Simulation summary

Task: estimate the LDA result for tetragonal AsB$_{2}$P (space group P-4m2, tetragonal).
Answer: excess enthalpy over a mechanical mixture of F-43m BP and F-43m BAs 13.78 meV atom⁻¹